DFT results

| Crystal | Space group | Case | Theory | Remark | Substitution energy [eV] |
|---|---|---|---|---|---|
| Ni2CoSi6 | Immm | aluminum-on-silicon substitution (Al(Si)) (next to 2 Co and 2 Ni), 1 out of 24 | PET-OMAD-S (machine-learned potential) | - | -0.23 |
| TiZrPb2O6 | P4mm | indium-on-lead substitution (In(Pb)) (site 2 of 2), 1 out of 8 | DFT-LDA | doubtful: it includes the strain energy of another functional's geometry | 0.96 |
| Sn2Si3C4Ge | P3m1 | B substituting for C (next to 3 Si and 1 Sn), 1 in 16 | PBE+D3 | doubtful: it includes the strain energy of another functional's geometry | -1.49 |
| SnZrS2Se2 | P2/m | arsenic-on-selenium substitution (As(Se)), 1 out of 8 | DFT-LDA | doubtful: it includes the strain energy of another functional's geometry | 1.43 |
| 4H-SiC | - | phosphorus-on-silicon substitution (P(Si)) (site 1 of 2), 1 out of 16 | RPBE | - | 2.14 |
| Ti2ZrN3 | I4/mmm | tungsten-on-titanium substitution (W(Ti)), 1 out of 10 | DFT-LDA | doubtful: it includes the strain energy of another functional's geometry | 3.44 |
| TaC | P6_3mc | phosphorus-on-tantalum substitution (P(Ta)) (site 2 of 2), 1 out of 16 | GGA-PBE | - | 1.02 |
| Pt3RuZr4Si4 | Pm | arsenic-on-silicon substitution (As(Si)) (site 2 of 4), 1 out of 8 | MACE-MPA-0 (machine-learned potential) | - | 0.45 |
| NbMoSe4 | P-6m2 | S substituting for Se (next to 3 Nb), 1 in 16 | rev-vdW-DF2 | - | -0.59 |
| Al2O3 | R3m | nitrogen-on-oxygen substitution (N(O)) (site 2 of 3), 1 out of 21 | GGA-PBEsol | - | 5.67 |
| Mg2GeSiO6 | R3 | copper-on-magnesium substitution (Cu(Mg)) (site 2 of 2), 1 out of 8 | PBEsol+D3(BJ) | doubtful: it includes the strain energy of another functional's geometry | 5.60 |
| Al5In3P8 | Cm | gallium-on-aluminum substitution (Ga(Al)) (site 4 of 5), 1 out of 10 | GGA-PBEsol | - | 0.38 |
| SnSSe | Cm | bromine-on-selenium substitution (Br(Se)) (site 4 of 4), 1 out of 8 | PBE+D3(BJ) | - | -0.41 |
| InKTe2 | I4/mcm | titanium-on-indium substitution (Ti(In)), 1 out of 8 | r2SCAN meta-GGA | doubtful: it includes the strain energy of another functional's geometry | -0.21 |
| Bi3SbSeTe5 | P1 | titanium-on-bismuth substitution (Ti(Bi)) (next to 1 Se and 5 Te), 1 out of 9 | r2SCAN+rVV10 | doubtful: it includes the strain energy of another functional's geometry | -1.29 |
| GaCuSe2 | P3m1 | tin-on-gallium substitution (Sn(Ga)), 1 out of 9 | PW91 | doubtful: it includes the strain energy of another functional's geometry | 0.69 |
| AlGaPSb | R3m | tin-on-aluminum substitution (Sn(Al)), 1 out of 7 | GGA-PBEsol | - | 0.99 |
| In3AsSb2 | P-3m1 | selenium-on-arsenic substitution (Se(As)), 1 out of 4 | revTPSS | doubtful: it includes the strain energy of another functional's geometry | -0.83 |
| Ti3HfO8 | C222 | chlorine-on-oxygen substitution (Cl(O)) (site 2 of 3), 1 out of 24 | MACE-MPA-0 (machine-learned potential) | - | 3.01 |
| GeSi2N4 | Pm | carbon-on-nitrogen substitution (C(N)) (site 2 of 8), 1 out of 16 | SevenNet-0 (machine-learned potential) | - | 3.24 |
| HfTi3CN3 | R3m | zirconium-on-hafnium substitution (Zr(Hf)), 1 out of 4 | r2SCAN meta-GGA | doubtful | 0.05 |
| W2Nb2Se5Te3 | P3m1 | antimony-on-tellurium substitution (Sb(Te)) (site 1 of 3), 1 out of 9 | PBE+D3(BJ) | - | 1.21 |
| Sb4Se3Te3 | P-1 | silicon-on-antimony substitution (Si(Sb)) (site 2 of 2), 1 out of 12 | PET-OMAD-S (machine-learned potential) | doubtful: it includes the strain energy of another functional's geometry | 0.50 |
| Bi2AlGa | P1 | antimony-on-bismuth substitution (Sb(Bi)) (site 6 of 6), 1 out of 12 | PBE+D3(BJ) | doubtful: it includes the strain energy of another functional's geometry | -0.43 |
| Pb2Pd | I4/mcm | nickel-on-palladium substitution (Ni(Pd)), 1 out of 8 | MACE-MPA-0 (machine-learned potential) | - | 0.97 |
| 3R-GaAgO2 | - | sulfur-on-oxygen substitution (S(O)), 1 out of 14 | SevenNet-0 (machine-learned potential) | - | 2.36 |
| SnGeSe4 | P2/m | phosphorus-on-selenium substitution (P(Se)) (next to 2 Ge and 1 Sn), 1 out of 16 | DFT-LDA | doubtful: it relaxed to a cell whose proportions differ from the given one's by over 8% | 1.26 |
| Ge3Si3N8 | P-6 | indium-on-silicon substitution (In(Si)), 1 out of 6 | MACE-MPA-0 (machine-learned potential) | - | 5.00 |
| W2Ta2CN3 | P3m1 | phosphorus-on-nitrogen substitution (P(N)) (next to 6 W), 1 out of 12 | r2SCAN meta-GGA | - | 1.51 |
| Si2GeSn | R3m | phosphorus-on-silicon substitution (P(Si)) (next to 1 Ge and 3 Sn), 1 out of 14 | r2SCAN meta-GGA | doubtful | 0.09 |
| Zn2SnGeO6 | R3 | Ga substituting for Ge, 1 in 4 | r2SCAN meta-GGA | doubtful: it includes the strain energy of another functional's geometry | 1.28 |
| HfZrTi2Si8 | Cm | Nb substituting for Ti, 1 in 4 | DFT-LDA | doubtful: it includes the strain energy of another functional's geometry | 0.54 |